Calculated properties

When the neutral carbon interstitial in SrCd2Ge2 (I4/mmm, tetragonal) (25-atom supercell, referenced to the pure elements) is calculated with OFR2 (remark: doubtful: it includes the strain energy of another functional's geometry), the formation energy is 2.60 eV.
We ran rev-vdW-DF2 on the (100) Zr2Rh2Au surface (P4/mbm, tetragonal) (11.0 Å slab) (remark: doubtful: the cells may differ in a second way, such as a distortion that only some of them made, so their differences needn't come from the stated change) and found that its work function is 4.01 eV.
When zirconium substituting for titanium in TiTa2Nb5 (I4/mmm, tetragonal) (on 1 of 4 sublattice sites) is calculated with r²SCAN+SOC, the N(E) within ~0.4 eV of E_F is 1.454 states/eV per atom.
When Sr4CaB3PN5 (Pm) (far pair) is calculated with BEEF-vdW (remark: doubtful: it includes the strain energy of another functional's geometry), the energy of the pair relative to the two isolated defects is -1.249 eV.
We ran DFT-HSE06 on FePt2 (I4/mmm) and found that its theoretical band gap is 0.00 eV.
We ran PET-OMat-S (machine-learned potential) on Fe8CoPt5Ni2 (P1, triclinic) (two solute atoms near each other) and found that its energy of the pair relative to the two isolated defects is -0.105 eV.
When the (010) ordered Ga0.5Al0.5As0.5Sb0.5 surface (Cm, monoclinic) (8.0 Å slab) is calculated with DFT-HSE06, the theoretical band gap is 0.00 eV.
When Pb4SSeTe2 (Cm) is calculated with DFT-PBEsol (remark: doubtful), the average electron effective mass is 0.12 mₑ.
We ran DFT (LDA) on a free-standing 2D crystal of CaMgP2Se6 (R3, rhombohedral) (thickness 1 layer) and found that its E_vac − E_VBM is 6.38 eV.
We ran DFT-PBEsol on Rb2VCl4Br2 (I4/mmm) and found that its net magnetic moment μ is 0.11 μB/atom.
We ran OFR2 on the (001) LaCoC surface (P2_1/c, monoclinic) (11.1 Å slab) (remark: doubtful: it includes the strain energy of another functional's geometry) and found that its surface energy per unit area is 1.41 J m-2.
When chlorine substituting for oxygen (site 3 of 3) in Y2V2O7 (C2/m, monoclinic) (on 1 of 21 sublattice sites) is calculated with DFT-PBEsol, the total spin magnetic moment of the cell is 7 μ_B and the maximum local spin moment is 1.131 μ_B.